- IGZO (P2/m, #10), Sn at the In position neighboring a vacancy on the Ga sublattice, Ga and Zn ordered in rows, charge -1, spin 1/2, on the In site with 6 O at a mean 2.19 Å, about C1 symmetry, nucleus: In with 6 O at 2.13 to 2.31 Å, 4.82 Å from the atom with the most spin: HSE06 hybrid DFT CQ(¹¹⁵In) 218 MHz, asymmetry of the EFG tensor 0.47, atomic spin population (Voronoi partitioning) 0.000 electrons
- bixbyite indium oxide (Ia-3, #206), Zn at the In position, charge +1, spin 1, on the In site with 6 O at a mean 2.19 Å, about C2 symmetry, nucleus: In with 6 O at 2.14 to 2.21 Å, 2.16 Å from the atom with the most spin, mean of 2 alike: HSE06 hybrid DFT (remark: a lower, rearranged state exists) CQ(¹¹⁵In) -86.3 MHz, asymmetry of the EFG tensor 0.28, atomic spin population (Voronoi partitioning) -0.010 electrons, site-projected net spin of s character (PAW sphere) -0.006 electrons, site-projected net spin of p character (PAW sphere) -0.008 electrons, Nd↑ − Nd↓ in the atom's PAW sphere -0.001 electrons